Calculated properties

crystal & space group & system & method & remark & result \\
\hline
RuAl (ruthenium monoaluminide) & Pm3̄m & bound S–vacancy pair, with the vacancy on the Al site,, S next to 8 Ru and 6 Al, including the vacancy's formation, S taken from S2 gas, removed Al referred to the pure element & r2SCAN meta-GGA & not checked against measurements & solution energy without ZPE correction 0.83 eV; E_sol (with ZPE) 0.84 eV \\
CuAl₂ (copper dialuminide) & I4/mcm & Hf on the Al site & r2SCAN meta-GGA & not checked against measurements & defect formation energy of dissolved Hf, chemical potentials fixed by bulk Hf and bulk Al -0.42 eV \\
W (wolfram) & Pm3̄n & Ru on a lattice site, the lowest of the inequivalent sites & optB86b-vdW on r²SCAN geometries & not checked against measurements & dissolution energy of Ru, referenced to bulk Ru -0.01 eV \\
Pt & Fm-3m & interstitial Cl, most stable site, Cl next to 4 Pt, Cl taken from HCl with release of H2 & RPBE on rescaled r²SCAN geometries & not checked against measurements; run without spin, though r2SCAN would give the crystal moments; the small cell strains the interstitial, raising its energy & solution energy without ZPE correction 6.23 eV; energy of dissolution (r2SCAN ZPVE included) 6.26 eV \\